formula; symmetry; case; theory; result
La₃BiSe₃; R3c; -; r²SCAN+rVV10; total magnetic moment per atom 0.00 Bohr magnetons per atom
Rh₂TiSn; P4/mmm; (111) face, sites: 2; RPA, on RPBE's structures; CO adsorption energy (RPA) -0.83 eV